{"formula": "Hf3CP", "sg": "No. 63", "xc": "PBEsol", "formation energy [eV atom⁻¹]": -1.11}
{"formula": "RhCo3Sb8", "sg": "No. 1", "xc": "r²SCAN", "formation energy [eV atom⁻¹]": -0.21}